Computed values

hybrid DFT (HSE06) gives Ba(SCN)Cl·H$_2$O in Pnma a calculated band-gap energy of 6.13 eV.

r2SCAN+U gives Fe7Ti3O15 in Cc an atomic volume of 10.4 Å^3/atom.

r2SCAN+U+rVV10 shifted to the HSE06 gap predicts that FeSi$_2$O$_6$ in C2/c has a refractive index for 589 nm light polarised parallel to the b-axis of 1.94, a principal index of refraction at λ = 589 nm with vibration direction 14° from c of 1.94 and a refractive index at 589 nm for light polarized at 19° to a of 2.14.

DFT (r2SCAN) predicts that Cu$_{12}$Y in I4/mmm has an interband ε$_2$ at 0.5 eV of 151, an interband ε$_2$ at 0.75 eV of 88, an interband ε$_2$ at 1 eV of 37, an interband ε$_2$ at 1.25 eV of 23, an interband ε$_2$ at 1.5 eV of 14 and an interband ε$_2$ at 2 eV of 11.

r2SCAN+U gives GaCoTeO$_6$ in C2/c a calculated direct band gap of 1.09 eV and a calculated band gap with SOC of 1.09 eV.

DFT (r2SCAN) gives Sc5Te in P4/mmm a plasma frequency of 1.72 eV, an rms band velocity at the Fermi level of 1.80 ×10⁵ m/s, a λ × ρ$_0$ of 32.0 ×10⁻¹⁶ Ω m², a minimum plasma frequency of 1.44 eV, a highest plasma frequency ω$_p$ in any direction of 1.85 eV and an electrical resistivity times electron mean free path (ρ·λ) for transport along the best axis of 27.0 ×10⁻¹⁶ Ω m².

DFT (r2SCAN) gives YF$_3$ in P6$_3$cm a shortest Y–F bond length of 2.25 Å.

DFT (r2SCAN) gives CuYSe$_2$ in C2/m an energy offset between the first and second valence bands of 0.01 eV.

DFT (r2SCAN) gives SrLi$_2$SiO$_4$ in I-42m an ab-plane effective electron mass of 0.51 m0 and an electron m* (∥ c) of 0.54 m0.

r2SCAN+rVV10 gives Pb$_2$Tl$_2$Se$_3$ in C2/m an average Bader volume per Tl atom of 31.6 Å^3, an average Bader volume per Pb atom of 27.7 Å^3 and an average Bader volume per Se atom of 31.3 Å^3.

r2SCAN+rVV10 predicts that ScBaSb in I4/mmm has a Ba 5d contribution to N(E$_F$) in states per eV per Ba atom of 0.83, a Sc 3d contribution to N(E$_F$) in states per eV per Sc atom of 0.88, a Sb 5s contribution to N(E$_F$) in states per eV per Sb atom of 0.011 and a Sb 5p contribution to N(E$_F$) in states per eV per Sb atom of 0.062.

DFT (r2SCAN) predicts that Np$_2$BaN$_4$ in Fd-3m has an average Ba Bader charge of 1.43 e, an average Np Bader charge of 2.22 e and an average N Bader charge of -1.47 e.